Computed values

formula  space group  functional  HSE06 direct–fundamental gap difference including SOC [eV]  Eg(HSE06) − Eg(HSE06+SOC) [eV]
CdTe  Pnma  HSE06 with spin-orbit coupling  0.00  0.29
ZnIn2As2Te  Cc  HSE06 with spin-orbit coupling  0.00  0.18